First-principles data

Formula, Space group, Case, Functional, Formation energy [eV]
Hf2PdNiSi4, "Pm, no. 6", "point defect Ni_Pd^0, 32-atom cell, from the pure elements", r2SCAN+rVV10, 0.25
SnGeSi4, I-4m2, "neutral Si vacancy (next to 2 Ge and 2 Si), 30-atom cell, from the pure elements", PET-MAD-S 1.6 (machine-learned potential), 3.33